DFT results

Formula, Space group, System, Theory, Result
Mg2Sc6CO, Fm-3m, -, r2SCAN meta-GGA, cell length a 9.098 angstrom
L12-ordered CrPt3, -, "point defect Zr_Pt, 1/24 substitution", r2SCAN meta-GGA, cell length a 3.916 angstrom; average nearest-neighbor distance at the 12-coordinate dopant site 2.788 angstrom; volumetric strain based on volume per atom 1.714 %
Ge2N2O, Cm, "point defect Ir_Ge, 1/12 substitution", HSE06 hybrid DFT, cell length a 5.816 angstrom; cell parameter along the b axis 9.441 angstrom; c lattice constant 5.131 angstrom; average nearest-neighbor distance at the 4-coordinate dopant site 1.934 angstrom; volumetric strain based on volume per atom 1.310 %
Ru4Co9Cu, P3m1, -, DFT (PBEsol), cell length a 2.563 angstrom; c lattice constant 28.03 angstrom
LaCuCdAs2, P3m1, "Mg substituting for Cu, 1 in 6", r2SCAN meta-GGA, cell length a 4.295 angstrom; c lattice constant 7.380 angstrom; average nearest-neighbor distance at the 3-coordinate dopant site 2.685 angstrom; volumetric strain based on volume per atom 1.368 %
Ag2CdGeS4, Pmn21, "point defect Pb_Ge, 1/4 substitution", HSE06 hybrid DFT, cell length a 7.927 angstrom; cell parameter along the b axis 7.176 angstrom; c lattice constant 6.704 angstrom; average nearest-neighbor distance at the 4-coordinate dopant site 2.493 angstrom; volumetric strain based on volume per atom 2.390 %
LiBaOH, P4/nmm, -, r2SCAN meta-GGA, cell length a 3.901 angstrom; c lattice constant 7.676 angstrom
CsMg2Zn2As3, P-4m2, -, r2SCAN meta-GGA, cell length a 4.305 angstrom; c lattice constant 10.77 angstrom